Task: estimate the HSE06+D3 result for C14H18Ag2Cl4N2 (C2/m).
Answer: D_calc 2.057 g/cm3, mean distance to the closest neighbouring atom 1.302 Å, lattice parameter a 17.72 Å, lattice constant b 6.815 Å, c 8.118 Å and lattice angle β of the conventional cell 109.6 degrees

Task: estimate the DFT-PBEsol result for RuTi2O6 (P312, #149) (+0.75% biaxial strain parallel to (0001)).
Answer: computed VBM–CBM gap 0.00 eV

Q: What does rev-vdW-DF2 give for MgCdPb2O4 (Pmm2, #25) (at the lattice parameters of MgCdSn2O4)?
A: The strong-absorption onset (α = 10 μm⁻¹) is 1.472 eV, the R at 589 nm is 31.23 %, the RI at 589 nm is 2.623, the extinction coefficient k at 589 nm is 1.460, the RI at 193 nm is 1.535 and the extinction coefficient k at 193 nm is 1.254.

Task: estimate the EAM (force field) result for Ni10CuPd (P-6m2, #187).
Answer: arithmetic mean of the Voigt and Reuss shear moduli 65.92 GPa, modulus of elasticity (Hill average) 172.5 GPa, elastic stiffness c11 278.3 GPa, elastic stiffness c12 132.0 GPa, elastic stiffness c13 76.95 GPa and elastic stiffness c33 238.2 GPa

Q: What does DFT (LDA) give for CdSnAs2 (Ama2)?
A: The density of states within about 0.4 eV of the Fermi energy is 0.144 states/eV per atom.

Task: estimate the DFT (LDA) result for IrCoRhAl4 (Amm2, #38) (-1% biaxial strain parallel to (001)).
Answer: computed VBM–CBM gap 0.00 eV

Task: estimate the PET-OMAD-S (machine-learned potential) result for TaNb6MoC4 (P3m1, #156).
Answer: lowest zone-center optical phonon frequency (negative if imaginary) 30.40 cm-1

Task: estimate the OFR2 result for 2H-VS2 (P63/mmc).
Answer: density of states within about 0.2 eV of the Fermi energy 0.258 states/eV per atom, electron spin polarization in an energy window around EF -53.55 % and largest single-site spin moment (m_max) 0.894 μB

Q: What does hybrid DFT (HSE06) give for CdGeCl6 (R-3)?
A: The mean atomic volume is 23.7 Å^3/atom.

Q: What does DFT-PBEsol give for AgFeO2 (P63/mmc) (spins 90° spiral)?
A: The magnetic moment is 0.00 Bohr magnetons per atom.

Q: What does DFT (r2SCAN) give for CdCrRh4Ga2 (P4/mmm, #123)?
A: The magnetic moment is 0.00 Bohr magnetons per atom.

Q: What does hybrid DFT (HSE06) give for Hf2NbNi4Ge4 (Immm, #71)?
A: The ΔEf is -0.64 eV per atom.

Task: estimate the MACE-MPA-0 (machine-learned potential) result for Hf4Co2NiPt (Pm, #6) (at 10 GPa).
Answer: mean atomic volume 15.9 Å^3/atom

Task: estimate the SCAN+rVV10 result for BaSbO3 (C2/m) (remark: doubtful).
Answer: orientationally averaged effective hole mass (harmonic average) 0.649 m_e

Task: estimate the QSGW result for cubic perovskite BaTiO3.
Answer: computed minimum direct band gap 4.080 eV
In the lab, it shows a band gap of 3.41 eV (thermal gap from high-temperature equilibrium conductivity (above 600 C), conductivity minimum vs PO2).

Task: estimate the r²SCAN+D3(BJ) result for Kr (Fm-3m, #225) (at 2 GPa).
Answer: computed VBM–CBM gap 8.29 eV
In the lab, Kr (solid) at ambient pressure shows a band gap of 11.6 eV (between occupied and unoccupied single-particle bands).

Task: estimate the hybrid DFT (HSE06) result for Cd4SeSTe2 (Aem2, #39).
Answer: computed minimum direct band gap 1.449 eV and orientationally averaged effective hole mass (harmonic average) 0.309 m_e

Q: What does DFT-PBEsol give for Ba4Au2SbP (P2/m)?
A: The average Sb-site bond length (6 nearest neighbors) is 3.364 Å.

Task: estimate the N12 result for Y2Ir2Co (Immm, #71) (at 5 GPa).
Answer: density of states within about 0.2 eV of the Fermi energy 1.027 states/eV per atom, electron spin polarization in an energy window around EF -42.98 % and largest single-site spin moment (m_max) 0.878 μB

Q: What does DFT (LDA) give for ordered BCl1.5I1.5 (P-6, #174) (at 1 GPa)?
A: The mean atomic volume is 28.2 Å^3/atom.

Q: What does DFT-PBEsol give for ordered GaSb0.5As0.5 (P-6m2, #187)?
A: The mean atomic volume is 21.1 Å^3/atom.

Q: What does DFT-PBEsol give for Pd3Au2Al (Cmmm, #65) (-3% biaxial strain parallel to (001))?
A: The mean atomic volume is 15.0 Å^3/atom.

Q: What does DD-RSH-CAM give for C20H12N4S4 (C2/c, #15) (at 3 GPa)?
A: The computed VBM–CBM gap is 2.30 eV.

Q: What does DFT (r2SCAN) give for CdIn5Zn2 (I4/mmm)?
A: The D_calc is 7.448 g/cm3, the mean distance to the closest neighbouring atom is 3.167 Å, the lattice parameter a is 6.427 Å, the c is 8.822 Å and the average In-site bond length (14 nearest neighbors) is 3.358 Å.